Computed values

## tetragonal CoLaMg2Ba (P4/mmm)
PBEsol+SOC results
mean density of states in a window of roughly ±0.2 eV centred on EF: 0.761 states/eV per atom

## tetragonal plutonium diselenide (P4/nmm), +0.5% (001) biaxial strain
optB86b-vdW results
mean density of states in a window of roughly ±0.2 eV centred on EF: 1.978 states/eV per atom
spin polarization P close to the Fermi level: 92.24 %
maximum site-projected spin moment: 5.015 μ_B

## monoclinic Al2PtW4Nb (Pm)
HSE06 hybrid DFT results
mean density of states in a window of roughly ±0.2 eV centred on EF: 0.418 states/eV per atom

## tetragonal Ag2CaSi2 (I4/mmm)
r2SCAN meta-GGA results
mean density of states in a window of roughly ±0.2 eV centred on EF: 0.268 states/eV per atom

## tetragonal Cu6IrNi (P4/mmm)
MS-B86bl results
mean density of states in a window of roughly ±0.2 eV centred on EF: 0.740 states/eV per atom

## tetragonal GaIn3Ag4Ba2 (P-4m2), +1% uniaxial deformation along [110]
r2SCAN meta-GGA results
mean density of states in a window of roughly ±0.2 eV centred on EF: 0.644 states/eV per atom
energy difference ΔE with respect to the unstrained lattice: 0.144 meV atom⁻¹
uniaxial normal stress (compression negative): 0.225 GPa

## tetragonal In3Mn2 (P4/m), keeping the Ti2In3 lattice
DFT (PBEsol) results
mean density of states in a window of roughly ±0.2 eV centred on EF: 0.696 states/eV per atom
spin polarization P close to the Fermi level: -24.54 %
maximum site-projected spin moment: 3.521 μ_B

## NiPd2CuSn4 (C2/m)
AM05 results
mean density of states in a window of roughly ±0.2 eV centred on EF: 0.470 states/eV per atom

## orthorhombic MoCr4Ti2Ta (Pmmm)
optB86b-vdW results
mean density of states in a window of roughly ±0.2 eV centred on EF: 1.153 states/eV per atom

## MoPtGa (Cmmm), +2% uniaxial strain along [100]
MS-PBEl results
mean density of states in a window of roughly ±0.2 eV centred on EF: 0.600 states/eV per atom

## rhombohedral CuYO3 (R-3c)
r2SCAN meta-GGA results
mean density of states in a window of roughly ±0.2 eV centred on EF: 0.224 states/eV per atom

## Ti2RhAl2 (R3m)
r2SCAN meta-GGA results
mean density of states in a window of roughly ±0.2 eV centred on EF: 0.808 states/eV per atom